DFT results

| formula | symmetry | method | lowest Γ-point phonon frequency excluding acoustic modes (imaginary reported as negative) [cm⁻¹] |
|---|---|---|---|
| In6PBi4Sb | P3m1, trigonal | DFT (r2SCAN) | 18.33 |